Simulation summary

With PBEsol + dilute-defect thermodynamics, we obtain for interstitial Ti (Ti(i)) in TiAl2 in Cmmm, no. 65 (with lattice parameters ordered a < b) (remark: not checked against measurements) an effective formation energy at low temperature (stoichiometric crystal) of 4.28 eV.